First-principles data

compound  space group  case  functional  electron affinity [eV]
orthorhombic ordered AlP0.6As0.4(100)  Imm2  7.9 Å slab  PBEsol  4.4